First-principles data

* CsAgAlF6 [C2, no. 5]: r2SCAN Cs-site bond length averaged over the 6 nearest neighbours 2.987 Å